First-principles data

potassium manganese oxide (KMnO2) (Pnma, no. 62), neutral missing K atom (v_K), 32-atom cell | vdW-DF-cx | total magnetization of the cell: 1 Bohr magnetons | largest local magnetic moment (spin contribution): 3.498 Bohr magnetons
VSnS4 (C2/m) | r²SCAN+D3(BJ) | cell volume per atom: 21 Å³/atom